Simulation summary

RPBE//r2SCAN+rVV10 run on α-cristobalite SiO2(101) with 4.9 single silanols per nm², reaction O-SiH2(NEt2)* + NH2 → O-SiH2(NEtCHMe)* + NH3 (hydrogen abstraction by a radical; following O-H* + SiH2(NEt2)2 → O-SiH2(NEt2)* + HNEt2; the grafted Si is bonded to one O of the surface), 1.63 nm² cell (remark: not checked against measurements) finished: adsorption energy E_ads of the reactant (negative = exothermic) = -0.11 eV
HSE06-D3(BJ)//r2SCAN+rVV10 with a ωB97M-V cluster correction run on β-Si3N4(0001) with NH2 and NH coverages of 6.0 and 6.0 nm⁻², etch step (*N)2Si(OH)2 + HF(g) → (*N)SiF(OH)2 + *NH (HF breaking the Si-N back bond; once the site has reacted with 1 H2O; the site also has a dative bond to *NH2), 1.50 nm² surface cell (remark: not checked against measurements) finished: adsorption energy E_ads before reaction (negative = exothermic) = -0.76 eV
RPBE//r2SCAN+rVV10 run on Ge(110) with a monolayer of H (one on each outermost Ge atom), etch step (*Ge)(*GeH)2Ge• + C2F6(g) → (*Ge)(*GeH)2GeF + CF3(CF2)(g) (the dangling bond taking F from C2F6), 1.36 nm² surface cell (remark: not checked against measurements) finished: adsorption energy E_ads before reaction (negative = exothermic) = 0.10 eV, overall reaction energy (isolated reactants to isolated products) = 0.44 eV, ΔE (separated reactants → adsorbed products) = 0.53 eV, desorption energy E_des of the volatile product = -0.10 eV
RPBE//r2SCAN+rVV10 run on otherwise H-covered Si0.25Ge0.75(001)-2×1, strained to the lattice of Si (−3.0%), reaction Ge2H6(g) → GeH3* + GeH3* (dissociative adsorption) at the two atoms of one dimer (bare Si and bare Si), 2.36 nm² cell (remark: not checked against measurements; one random arrangement of the alloy) finished: E_ads before reaction (negative = bound) = 0.24 eV, product energy referenced to the separated reactants = -1.73 eV
rev-vdW-DF2//r2SCAN+rVV10 run on hydroxylated (110) face of rutile SnO2 with 4.7 terminal OH and 4.7 bridging OH per nm², reaction O-Sn(iPr)(NMe2)2* + H2O → O-Sn(iPr)(NMe2)(OH)* + HNMe2 (co-reactant's ligand exchange; following O-H* + Sn(iPr)(NMe2)3 → O-Sn(iPr)(NMe2)2* + HNMe2; the grafted Sn is bonded to one O of the surface), 1.29 nm² surface cell (remark: not checked against measurements; sensitive to the slab's thickness) finished: E_ads before reaction (negative = bound) = -0.66 eV
RPBE//r2SCAN+rVV10 run on fluorinated wurtzite ZnO (10-10) surface with an F coverage of 11.9 nm⁻², ligand transfer F* + Htfac → tfac* + HF (tfac = trifluoroacetylacetonate), which hands tfac to a top Zn atom (originally bonded to 4 F and 1 O), 1.34 nm² surface cell (remark: not checked against measurements; the surface is metastable, as it has a lower form) finished: E_ads before reaction (negative = bound) = 0.66 eV, overall reaction energy, separated reactants to separated products = 0.75 eV, ΔE_rxn (separated reactants → adsorbed products, before desorption) = 0.86 eV, desorption energy of the volatile product = -0.11 eV, energy of reaction from isolated reactants to desorbed products, with the surface in its most stable structure found = 1.03 eV
r2SCAN+rVV10 run on otherwise H-covered Si(001)-2×1 with rebonded SB steps, reaction Si2Cl6(g) → SiCl3* + SiCl3* (dissociative adsorption) at two neighbouring rebonded atoms at a step's foot (bare Si and bare Si), 4.73 nm² cell (remark: not checked against measurements) finished: E_ads before reaction (negative = bound) = -1.29 eV, product energy referenced to the separated reactants = -3.12 eV
HSE06-D3(BJ)//r2SCAN+rVV10 run on F-covered Si0.5Ge0.5(100) surface (2×1, 1 F on each dimer atom), etch step F2(g) → F (on a further Ge and a further Si) + F (on the site's neighbour Si), with the surface's Ge-Si parted (the first reaction of F2 near the Ge-Si dimer bond of (*Ge)(*Si)(*SiF)GeF), at a site with one Ge that starts bonded to F at 1.75, Si at 2.40, Si at 2.47 and Ge at 2.44 Å, 1.22 nm² cell (remark: not checked against measurements; one random arrangement of the alloy) finished: adsorption energy E_ads before reaction (negative = exothermic) = 0.00 eV, relative energy of the product (separated reactants = 0) = -6.37 eV
r2SCAN+rVV10 run on (0001) surface of GaN with an Cl : top-Ga ratio of 3 : 4, ligand transfer Cl* + Al(CH3)3 → CH3* + AlCl(CH3)2, which hands CH3 to a top Ga atom (originally bonded to 3 N and 2 Cl), 1.05 nm² surface cell (remark: not checked against measurements; the polar slab has an unscreened field) finished: E_ads before reaction (negative = bound) = -0.64 eV, ΔE_rxn (separated reactants → adsorbed products, before desorption) = -1.04 eV
rev-vdW-DF2//r2SCAN+rVV10 run on pristine MgO(100) surface, reaction TiCl4 → TiCl3* + Cl* (dissociative adsorption), 1.41 nm² surface cell (remark: not checked against measurements) finished: E_ads before reaction (negative = bound) = -1.89 eV, best-site reaction energy, separated reactants to product (best of the sites found) = -0.16 eV
ωB97M-V//r2SCAN+rVV10 run on otherwise H-covered diamond(001)-2×1, reaction H(g) + F* → HF(g) (abstraction by a radical) at a surface C atom, co-adsorbed H on an adjacent C, slab supercell with 1.01 nm² surface area per side (remark: not checked against measurements) finished: E_ads before reaction (negative = bound) = 0.04 eV, reaction energy ΔE, separated reactants → separated products = -0.58 eV, ΔE_rxn from the separated reactants to the adsorbed products, prior to desorption = -0.98 eV, desorption energy of the gas-phase product = 0.41 eV
RPBE//r2SCAN+rVV10 run on α-AlF3(01-12) with one extra AlF3 formula unit, ligand transfer F* + Si(CH3)3(NMe2) → NMe2* + SiF(CH3)3, which hands NMe2 to the added Al atom (originally bonded to 5 F), 1.92 nm² surface cell (remark: not checked against measurements) finished: E_ads before reaction (negative = bound) = -0.50 eV, ΔE_rxn (separated reactants → adsorbed products, before desorption) = 0.21 eV, energy of reaction from isolated reactants to desorbed products, with the surface in its most stable structure found = -0.27 eV